Simulation summary

At the r2SCAN+rVV10 level, α-PbO2-type TiO2 with 1 Zn and 2 Sb both substituting for Ti per 16 formula units (minimum-energy configuration among those examined, symmetry C2, at zero applied stress) (remark: not checked against measurements; the α-PbO2-type cell's phonons weren't tested) shows an average Ti bond length of 1.942 Å, an ECN of Ti of 5.5, an average Zn bond length of 2.056 Å, an ECN of Zn of 5.6, an average Sb bond length of 1.977 Å and an ECN of Sb of 6.